Computed values

When a near-interface Al-O bond (regular, non-defective) in SiO2 on polar-face Al0.25Ga0.75N (0.1 Å into the amorphous SiO2 from interface 1, the metal face, (0001), of Al0.25Ga0.75N against SiO2, total charge 0, reaction: Al-O + H2 → Al-H + H-O) is calculated with HISS (remark: one path at one site in one model; not checked against measurements), the transition-state energy, E_TS, with the bare neutral site and H2 in the gas phase as the energy zero is 0.66 eV and the final-state energy relative to the isolated neutral site and gas-phase H2 is 0.50 eV.
We ran HISS on ordinary Zr–O bond in the vicinity of the interface of amorphous ZrO2 on amorphous Al2O3 (1.3 Å into the amorphous ZrO2 from interface 1, total charge 0, reaction: Zr-O + H2 → Zr-H + H-O) (remark: one path at one site in one model; an end point may not be fully relaxed; more than one step, with one saddle converged; not checked against measurements) and found that its transition-state energy, E_TS, with the bare neutral site and H2 in the gas phase as the energy zero is 1.65 eV.